Simulation summary

At the transition-state theory on rev-vdW-DF2//r2SCAN+rVV10 (no better than guessing on published processes) level, the initial uptake of MoCl5 after the inhibitor butylphosphonic acid (100 Pa; a layer with a one-molecule gap in each cell wherever it stays) on bare Mo(110) versus amorphous TiO2 with 4.1 OH per nm² (precursor at 10 Pa) (remark: this method missed its lab check on sticking probabilities; first steps on ideal surfaces, not a film's selectivity; one patch of a glass that a learned potential made; the limits are for a further step that takes 1 s or no time; this approach missed its lab check on selectivity) shows a lower bound on log10 of the ratio of uptake rates, Mo(110) to TiO₂, at 250 °C of -4.3 and an upper limit of log10 of the uptake rate on Mo(110) over that on TiO₂ at 250 °C of 0.9.